{"formula": "the gas-phase ligand exchange Rh(EtCp)(cod) + AlH3 → RhH(cod) + AlH2(EtCp)", "case": "cod: 1,5-cyclooctadiene", "xc": "ωB97X-D3(BJ)", "Rh–H internuclear separation for the new bond in the first-listed product [Å]": 1.59, "Rh–H Mayer bond order in the first product (new bond)": 0.89, "Hirshfeld charge of Rh in the first product [e]": 0.26, "interatomic distance R(Al-C) of the newly created bond in the second product [Å]": 2.22, "Mayer bond order of the new Al-C bond in the second product": 1.87, "net charge on Al in the second product from Hirshfeld population analysis [e]": 0.39}
{"formula": "surface site with coordination number 5 on α-AlF₃(01-12)", "case": "ligand transfer F* + SiCl4 → Cl* + SiFCl3, which hands Cl to a top Al atom (originally bonded to 5 F; already with 2 Cl in place of as many F), 1.92 nm² cell", "xc": "r2SCAN+rVV10", "remark": "other bonds change too", "r(Cl-Al) at the TS, bond formed [Å]": 2.30, "r(Si-F) at the TS, bond formed [Å]": 1.71, "Si-Cl separation at the saddle point (bond broken in the reaction) [Å]": 2.82, "lower-bound estimate of the imaginary harmonic frequency at the transition state [cm⁻¹]": 140}
{"formula": "PF3 adsorbed on Ni-terminated δ-Ni2Si(100) (axes b < a < c) precovered with 15.3 Si per nm²", "case": "1.05 nm² cell", "xc": "optB88-vdW//rev-vdW-DF2", "remark": "the same calculation in rev-vdW-DF2 missed its lab check on clean surfaces; it binds differently on the clean surface", "coverage-induced change in adsorption energy from the clean surface (positive if weaker) [eV]": 1.23}
{"formula": "wurtzite aluminum nitride", "case": "substitutional Zr on the Al site next to substitutional Zr on the Al site (Zr_Al–Zr_Al), charge -1, spin 1/2, about Cs symmetry, nucleus: Al with 4 N at 1.83 to 1.90 Å, 3.25 Å from the atom with the most spin, mean of 2 alike", "xc": "PBEsol on HSE06 geometries", "²⁷Al nuclear quadrupole coupling constant (NQCC) [MHz]": -3.16, "N↑ − N↓ in the atom's Voronoi cell [electrons]": 0.005}